| crystal | symmetry | system | theory | d_min(N-V) [Å] | d(N–V_C) with the vacancy at the nearest ideal C site [Å] |
|---|---|---|---|---|---|
| AlV2C | P6_3/mmc, hexagonal | migration of the nitrogen interstitial, at the highest saddle for 3D diffusion, N coordinated by 6 V, host C displaced off lattice sites | r²SCAN | 1.95 | 0.07 |